Simulation summary

H at the Σ3(111)[1-10] coherent twin boundary in fcc Rh, interstitial solute, areal density 5.33 nm⁻² | r2SCAN (remark: the solute's site lies off the boundary plane) | shortest H-Rh contact 1.94 Å | q_Bader(H solute) -0.11 e | segregation-induced normal expansion of the grain boundary, relative to the undecorated boundary 0.08 Å